Simulation summary

- HfZrCl8 in P-1: rev-vdW-DF2 energy of formation -2.04 eV per atom
- InGaSeTe in R3m: DFT-LDA (remark: without LO-TO splitting) top optical phonon 258 cm⁻¹
- Ta3CN2 in Amm2, (010) surface, 9.2 Å film: DFT (PBE) density of states within about 0.2 eV of the Fermi level 0.477 states/eV per atom
- ordered Ga₀.₆Al₀.₄P in Cm, neutral Vac_P defect (site 2 of 5), 30-atom simulation cell: DFT (PBEsol) (remark: doubtful: the moment doesn't fit the electron count, so bands are partly filled on this k-mesh) calculated widest gap near the Fermi level 0.600 eV, calculated gap between filled and empty levels 0.000 eV
- Hf₃Ge₃N₈ in R3, S_N defect (next to 3 Ge), 1 out of 16: r2SCAN+rVV10 (remark: doubtful: it includes the strain energy of another functional's geometry) substitution energy 0.43 eV
- rock-salt lanthanum monoselenide in Fm3̄m, (110) face, 17.0 Å thick layer: MACE-MPA-0 (machine-learned potential) surface energy 0.84 J/m²
- ordered In₀.₅Ga₀.₅Se in R3m, Co_In defect, 1 out of 7: PBE+D3(BJ) largest spin moment on one atom 1.690 μB
- ordered Cd₀.₅Hg₀.₅S₀.₅Se₀.₅ in R3m, with -3% equibiaxial strain parallel to (0001) in the ordered crystal's frame: mBJ calculated widest gap near the Fermi level 1.003 eV, calculated gap between filled and empty levels 1.003 eV